Computed values

Tl₅S₂I [I4/mcm, tetragonal]
functional: r2SCAN with spin-orbit coupling
r2SCAN spin splitting at the valence band maximum: 0.000 meV
valence-band-edge Rashba constant calculated with r²SCAN: 0.00 eV Å
r2SCAN spin splitting at the conduction band minimum: 0.000 meV
αR (CBM, r2SCAN): 0.00 eV Å
valence-band-edge valley splitting calculated with r²SCAN: 0.000 meV

Tl₂CdThSe₄ [P2/m, monoclinic]
functional: r2SCAN with spin-orbit coupling
r2SCAN spin splitting at the valence band maximum: 0.000 meV
valence-band-edge Rashba constant calculated with r²SCAN: 0.00 eV Å
r2SCAN spin splitting at the conduction band minimum: 0.000 meV
αR (CBM, r2SCAN): 0.00 eV Å
valence-band-edge valley splitting calculated with r²SCAN: 0.000 meV

IrI2Cl [C2/m]
functional: r2SCAN with spin-orbit coupling
r2SCAN spin splitting at the valence band maximum: 0.000 meV
valence-band-edge Rashba constant calculated with r²SCAN: 0.00 eV Å
r2SCAN spin splitting at the conduction band minimum: 0.000 meV
αR (CBM, r2SCAN): 0.00 eV Å
valence-band-edge valley splitting calculated with r²SCAN: 0.000 meV

K₃AgCl₄ [R3m, rhombohedral]
functional: r2SCAN with spin-orbit coupling
r2SCAN spin splitting at the valence band maximum: 0.000 meV
valence-band-edge Rashba constant calculated with r²SCAN: 0.04 eV Å
r2SCAN spin splitting at the conduction band minimum: 0.000 meV
αR (CBM, r2SCAN): 0.04 eV Å
valence-band-edge valley splitting calculated with r²SCAN: 0.000 meV

HfSb2O6 [P3]
functional: r2SCAN with spin-orbit coupling
r2SCAN spin splitting at the valence band maximum: 1 meV
valence-band-edge Rashba constant calculated with r²SCAN: 0.05 eV Å
fraction of the valence-band-edge spin texture along a single axis (r2SCAN): 49 %
r2SCAN spin splitting at the conduction band minimum: 164 meV
valence-band-edge valley splitting calculated with r²SCAN: 0.000 meV

tetragonal bismuth oxide iodide
functional: r2SCAN with spin-orbit coupling
r2SCAN spin splitting at the valence band maximum: 0.000 meV
valence-band-edge Rashba constant calculated with r²SCAN: 0.00 eV Å
r2SCAN spin splitting at the conduction band minimum: 0.000 meV
αR (CBM, r2SCAN): 0.00 eV Å
valence-band-edge valley splitting calculated with r²SCAN: 0.000 meV

HfTi₂S₆ [C2/m, monoclinic]
functional: r2SCAN with spin-orbit coupling
r2SCAN spin splitting at the valence band maximum: 0.000 meV
valence-band-edge Rashba constant calculated with r²SCAN: 0.00 eV Å
r2SCAN spin splitting at the conduction band minimum: 0.000 meV
αR (CBM, r2SCAN): 0.00 eV Å
valence-band-edge valley splitting calculated with r²SCAN: 0.000 meV

Hg₃Ga₂Te₅Cl₂ [Amm2, orthorhombic]
functional: r2SCAN with spin-orbit coupling
r2SCAN spin splitting at the valence band maximum: 61 meV
valence-band-edge Rashba constant calculated with r²SCAN: 1.53 eV Å
fraction of the valence-band-edge spin texture along a single axis (r2SCAN): 97 %
overall uniaxial spin fraction at the valence band maximum in r²SCAN: 96 %
r2SCAN spin splitting at the conduction band minimum: 47 meV